Computed values

When solid In(hfac)3 (molecular crystal, space group P21/c, 4 formula units per primitive cell, hypothetical packing copied from the Cr analogue) is calculated with rev-vdW-DF2, the mean In–O bond distance is 2.158 Å, the shortest F···C contact between neighbouring molecules is 2.89 Å, the shortest nonbonded F...F distance between molecules is 2.70 Å, the shortest F···H contact between neighbouring molecules is 2.56 Å and the shortest In···F contact between neighbouring molecules is 3.98 Å.

We ran r2SCAN on migration of the Mg interstitial in nickel silicide NiSi [Pnma] (axes b < a < c) (remark: not checked against measurements) and found that its migration energy along [010] is 1.71 eV, its migration barrier in all three dimensions is 1.96 eV, its highest saddle-point energy along the Mg diffusion path relative to bulk Mg is 4.71 eV, its E<sub>int</sub> − E<sub>min</sub>, with E<sub>int</sub> for the true interstitial and E<sub>min</sub> for the lowest-energy form, on a host site is 0.33 eV and its E<sub>m</sub> for the direct interstitial mechanism, solute never residing on a host site is 1.77 eV.

When the aqueous oxidation of the Si-Si bond of Si(OSiH3)3-SiH3 (a cluster model of silicon under its native oxide) by H2O2 (3 further explicit waters, etchant at 1 mol/L, one-step oxidation) is calculated with LC-ωPBE-D3(BJ)/SMD//B3LYP-D4 (remark: this method missed its lab check), the complexation free energy at 25 °C (reactant complex minus separated reactants) is 40.3 kJ/mol, the Gibbs energy of the transition state relative to the separated reactants (2 Si-O bonds form, Si-Si breaks, O-O breaks and 4 H transfers, 25 °C) is 134.7 kJ/mol and the relative Gibbs energy of the post-reaction complex (25 °C, separated reactants as zero) is -500.4 kJ/mol.

When the copper oxide Cu<sub>4</sub>O<sub>3</sub> [Fddd] is calculated with rev-vdW-DF2 (remark: open d shells are described poorly without a U), the minimum Cu-Cu distance is 2.943 Å, the d<sub>min</sub>(Cu-O) is 1.837 Å and the minimum O-O distance is 2.580 Å.

When HCl on a fluorinated bixbyite Y<sub>2</sub>O<sub>3</sub>(111) slab with 3.1 F in bridging sites per nm² (coverage 0.52 per nm², reacted: split into Cl (on Y) and H (on O), 1 Cl-H bond opened) is calculated with ωB97M-V//r2SCAN+rVV10 (remark: not checked against measurements; other products may be lower), the energy of reactive adsorption from the gas phase, negative for exothermic adsorption is -2.80 eV.

When Ru at an interstitial site in ordered Sc<sub>0.125</sub>Al<sub>0.875</sub>N [Cm] (an ordered alloy) is calculated with G₀W₀@r2SCAN + r2SCAN relaxation energies (remark: a lower state may be missing; less sure for a partly filled d or f shell; an unsure finite-size correction; the host's gap may be too narrow; not converged with the cell's size; not checked against measurements), the (3+/2+) thermodynamic transition level above the valence band edge is 1.31 eV and the (2+/+) thermodynamic transition level above the valence band edge is 3.37 eV.

When an O atom (bonded to 1 In, 2 Ga and 1 Zn; 3.96 Å from the defect) at interstitial H (charge -1; as H on metal; nearest metals Ga at 1.9 Å, In at 1.9 Å, Ga at 3.2 Å, Ga at 3.2 Å and Ga at 3.4 Å) in InGaZnO<sub>4</sub> in the amorphous state is calculated with r2SCAN (remark: such values missed their lab check; a learned potential made the glass; usually not the lowest form at this charge; includes a lasting rearrangement of the glass), the ¹⁷O C_Q is -2.39 MHz and the asymmetry parameter of the nuclear quadrupole interaction is 0.35.

When adsorbed CH<sub>3</sub>NHCHCH<sub>2</sub> on Rh(111) is calculated with detailed balance with unit sticking on optB88-vdW//rev-vdW-DF2 (remark: the same calculation in rev-vdW-DF2 missed its lab check on binding energies), the log10 of the rate constant for desorption in s⁻¹ at 200 °C is -1.8, the log10 of the rate constant for desorption in s⁻¹ at 300 °C is 1.7 and the log10 of the rate constant for desorption in s⁻¹ at 400 °C is 4.1.

We ran HSE06-D3//r2SCAN+rVV10 on H<sub>2</sub>S adsorbed on GaN(10-10) with one NH<sub>2</sub> on each top Ga and one H on each top N (coverage 1.01 per nm², intact) (remark: not checked against measurements) and found that its E<sub>ads</sub> (negative for stable adsorption) is -0.45 eV.

We ran HSE06 on the vacancy V_W in free-standing ML 2H-WS<sub>2</sub> (4% tensile biaxial strain) (remark: not checked against measurements) and found that its uncharged-defect formation energy (μ_W from bulk bcc W) is 6.42 eV, its formation energy at q = 0 under tungsten-rich conditions is 6.42 eV and its formation energy at q = 0 under sulfur-rich conditions is 3.83 eV.

When a C atom (in C7H19HfN2O; bonded to 3 H and O) of the adsorbed product of the step O-Hf(NEtMe)3* + MeOH → O-Hf(NEtMe)2(OMe)* + HNEtMe (earlier: Hf(NEtMe)4 binds at O-H and loses NEtMe as HNEtMe) on low-cristobalite SiO<sub>2</sub> (101) facet terminated by single silanols at 4.9/nm² (coverage 0.61 per nm²) is calculated with PBEsol ΔSCF on r2SCAN+rVV10 geometries (remark: not checked against measurements; the product may have lower forms), the C 1s BE shift referenced to C with 3 H and one O as bonded neighbours in methanol vapour is -0.94 eV.

We ran RPBE//rev-vdW-DF2 on the reaction AlH(CH3)2F* → AlH(CH3)F* + CH3* on Al/Ir-terminated IrAl(110) (remark: a bond is so stretched that an adsorbate may be little more than its pieces) and found that its E<sub>TS</sub> − E<sub>IS</sub>, with the adsorbed reactant as initial state is 0.26 eV.